## Ta₂Rh₅Ga [Pbam]
r2SCAN meta-GGA results
intraband plasma frequency: 1.70 eV
rms band velocity at the Fermi level: 3.58 ×10⁵ m/s
product of resistivity and mean free path: 64.4 ×10⁻¹⁶ Ω m²
smallest intraband plasma frequency: 1.44 eV
largest intraband plasma frequency: 2.05 eV
ρλ along the most favorable axis: 43.8 ×10⁻¹⁶ Ω m²

## TlGaGeF₆ [C2]
r2SCAN meta-GGA results
Vzz(Tl): -8.51 ×10²¹ V/m²
quadrupole asymmetry parameter for thallium: 0.60
Vzz(Ga): 9.05 ×10²¹ V/m²
quadrupole asymmetry parameter for gallium: 0.11
magnitude of the Ga quadrupole coupling constant: 37.4 MHz
maximum gallium nuclear quadrupole resonance (NQR) frequency: 18.7 MHz

## CoPtZn₆ [Fmmm]
r2SCAN meta-GGA results
computed VBM–CBM gap: 0.00 eV

## Sc₃C₂Sb [P6₃/mmc]
r2SCAN meta-GGA results
unscreened free-carrier plasma energy ħω_p: 4.64 eV
lowest principal unscreened plasma frequency: 0.67 eV
first (lowest) plasmon energy: 13.21 eV
solar absorptivity of the opaque material: 49 %
visible light transmission (VLT) through a 10 nm film: 32 %
hyperbolic spectral bandwidth Δ(ħω): 0.64 eV

## KNaCoBr₄ [P2₁/m]
r2SCAN+U+rVV10 results
formation energy from the elements: -1.35 eV per atom

## Y₂Ru₃Si [P6₃/mmc]
r2SCAN meta-GGA results
real part of the dielectric constant at a wavelength of 633 nm: -0.89
imaginary permittivity ε″ at 633 nm: 26

## MnIn₂CrO₆ [P1]
r2SCAN+U results
computed minimum direct band gap: 1.29 eV

## CeMn₂SnO₆ [R3]
r2SCAN+U results
average Bader volume of Ce: 15.7 Å³
average Bader volume of Mn: 10.5 Å³
average Bader volume of Sn: 10.2 Å³
average Bader volume of O: 13.6 Å³

## ZnTaO₃ [P1̄]
HSE06 hybrid DFT results
computed minimum direct band gap: 2.95 eV
computed band-gap energy (incl. SOC): 2.67 eV
computed lowest direct bandgap including spin-orbit interaction: 2.95 eV

## AgCuF₆ [R3̄]
r2SCAN meta-GGA results
net spin moment: 0.00 Bohr magnetons per atom

## K₂Ag₂PuTe₄ [C2/m]
r2SCAN+rVV10 results
nearest-neighbour Ag–Te distance: 2.80 Å
nearest-neighbour Pu–Te distance: 3.07 Å
nearest-neighbour K–Te distance: 3.51 Å

## Sn₃Bi [Fm3̄m]
r2SCAN+rVV10 results
average Bader charge of Sn: 0.02 e
average Bader charge of Bi: -0.06 e

## MnGaSn₂S₅ [Cmc2₁], 119Sn Mössbauer effect
r2SCAN+rVV10 results
mean isomer shift δ with respect to CaSnO₃ or SnO₂: 3.54 mm/s

## CaNb₄O₆ [P4/mmm]
r2SCAN meta-GGA results
density of states at the Fermi level: 0.20 per eV per atom

## ordered Ba₃As₁.₅P₀.₅ [P2₁/c]
r2SCAN+rVV10 results
hole effective mass along [010]: 1.1 m0
m*h,a: 1.4 m0
out-of-plane hole effective mass (⊥ ab): 9.0 m0

## La₄Y₃In₄ [Immm]
r2SCAN meta-GGA results
density of states at the Fermi level: 0.78 per eV per atom